DFT results

With r2SCAN, we obtain for CaAg2In (space group Fm-3m) (under an applied pressure of 6 GPa) (remark: without LO-TO splitting) a highest zone-center phonon of 224 cm-1.

Calculations on RbPdO6Br (space group P312) with DD-RSH-CAM yield a computed smallest direct gap of 4.887 eV.

Calculations on Ca2HfSnO6 (space group C2/m) with MACE-MPA-0 (machine-learned potential) yield a lowest optical phonon at the zone centre (negative if imaginary) of 53.68 cm⁻¹.

Calculations on NaCdP (space group P4/nmm) with LDA yield a lowest optical phonon at the zone centre (negative if imaginary) of 89.91 cm⁻¹.

With LDA, we obtain for Zr4InSiC2 (space group P-6m2) (remark: doubtful: it includes the strain energy of another functional's geometry) a formation energy of -0.84 eV/atom.

With PBEsol, we obtain for NiPtAl2 (space group P4/mmm) (-1.6% uniaxial strain along [001]) a volume of 13.1 Å³/atom.

Calculations on ordered SrHgP0.5As0.5 (space group P-6m2) with PBEsol (remark: without LO-TO splitting) yield a highest zone-center phonon of 152 cm-1.

Calculations on Ta2Au (space group Fmmm) with r2SCAN yield a density of states within about 0.2 eV of the Fermi level of 0.572 states/eV per atom and a mean Fermi velocity of 5.504 10⁵ m/s.

With r2SCAN+D3(BJ), we obtain for TiF (titanium monofluoride) (space group R-3m) (remark: without LO-TO splitting) a highest zone-center phonon of 541 cm-1.

Calculations on Cr3Si-type Nb3Rh with mBEEF yield a density of states within about 0.2 eV of the Fermi level of 0.679 states/eV per atom.

Calculations on half-Heusler TiPtGe (+0.75% axial strain in the [110] direction) with r2SCAN yield a static dielectric constant of 22.6.

With MACE-MPA-0 (machine-learned potential), we obtain for Mg6In2C (space group P4/mmm) a lowest optical phonon at the zone centre (negative if imaginary) of 72.31 cm⁻¹.

Calculations on Ni2AgIn (space group P4/mmm) with PBEsol yield a density of states within about 0.2 eV of the Fermi level of 0.307 states/eV per atom, a shear modulus (Hill average) of 61.02 GPa, a Young's modulus (Hill average) of 161.6 GPa, an elastic constant C11 of 223.8 GPa, an elastic constant C12 of 100.6 GPa and an elastic constant C13 of 136.5 GPa.

Calculations on FeRhPt4 (space group Amm2) (on the lattice of FeRhNi4) with PBEsol (remark: without LO-TO splitting) yield a highest zone-center phonon of 378 cm-1.

With B3PW91, we obtain for MgCd3S2Se2 (space group Fmm2) a computed band gap of 2.52 eV.

With PBEsol, we obtain for ordered Cs0.5Rb0.5LiTe (space group P4mm) a density of 4.111 g/cm³, a mean distance to the nearest neighbour of 3.130 Å, a lattice constant a of 4.940 Å, a lattice constant c of 8.068 Å and a mean distance from the Rb site to its 14 nearest neighbours of 3.915 Å.

Calculations on Ge5SSe2Te2 (space group R3m) with r2SCAN yield a lowest optical phonon at the zone centre (negative if imaginary) of 35.00 cm⁻¹.

Calculations on ordered Cs0.5Na0.5ZnP (space group P-3m1) with vdW-DF3-opt2 yield an electron effective mass of 0.42 m_e.

Calculations on Hf2AlC (space group R-3m) with PBEsol yield a volume of 16.3 Å³/atom.

Calculations on Ba2CaAl (space group P4/mmm) (in the Sr2CaAl lattice) with HISS+SOC (remark: doubtful) yield a mean Fermi velocity of 3.839 10⁵ m/s.

Calculations on Sr2AuAs (space group R-3m) with LDA (remark: doubtful: it includes the strain energy of another functional's geometry) yield a formation energy of -0.85 eV/atom.

Calculations on Ti2HfCN2 (space group I4/mmm) with PBEsol yield a formation energy of -1.58 eV/atom.

With r2SCAN, we obtain for LaHfBiO6 (space group P312) (remark: doubtful) a hole mass (harmonic mean over directions) of 3.670 m_e.

Calculations on NdCuP2 (space group I-4m2) with PBEsol yield a density of states within about 0.2 eV of the Fermi level of 1.575 states/eV per atom, a mean Fermi velocity of 0.991 10⁵ m/s, a spin polarisation near the Fermi level of 86.91 % and a largest spin moment on one atom of 2.980 μB.

Calculations on BaSr3Mg2As2P2 (space group Cm) with r2SCAN+D3(BJ) (remark: doubtful: it includes the strain energy of another functional's geometry) yield an energy of mixing from BaSr3Mg2As4 and BaSr3Mg2P4 in the Cm structure of -3.829 meV/atom.

With r2SCAN+rVV10, we obtain for ScInO2ClBr (space group Pmm2) (remark: doubtful: it includes the strain energy of another functional's geometry) an energy of mixing from Sc2O2ClBr and In2O2ClBr in the Pmm2 structure of 34.74 meV/atom.

Calculations on Al5N2Sb3 (space group Imm2) with LDA yield a computed band gap of 0.00 eV.

Calculations on ScNi5 (space group F-43m) with PBEsol yield a computed band gap of 0.00 eV.

With r2SCAN+SOC, we obtain for M'-YTaO4 (space group P2/c) (-1% biaxial strain in the (010) plane) an energy relative to the unstrained cell of 2.828 meV/atom and a mean in-plane stress, positive in tension of -3.738 GPa.

With r2SCAN, we obtain for Be2Hg4Se5Te (space group P3m1) (remark: without LO-TO splitting) a highest zone-center phonon of 525 cm-1.

Calculations on MgZr3Ti2 (space group P4/mmm) with PBEsol+DMFT yield a largest lasting moment of a d shell in the paramagnet of 0.165 μB, a largest instantaneous moment of a d shell of 1.643 μB and a mass enhancement of the quasiparticles of 1.087.

With HSE06, we obtain for TiRu2IrAl2 (space group Cmmm) a lowest optical phonon at the zone centre (negative if imaginary) of 127.1 cm⁻¹.